Calculated properties

anti-CdI2-type tantalum hemicarbide by PBE → net magnetic moment μ 0.0 μ_B/atom
LiScGe2O6 [R-3] by r2SCAN → calculated E_g^dir 4.33 eV